Simulation summary

* dhcp Al (P63/mmc), neutral Al vacancy (site 1 of 2), 48-atom cell, from the pure elements: PET-OMat-S (machine-learned potential) formation energy 0.5 eV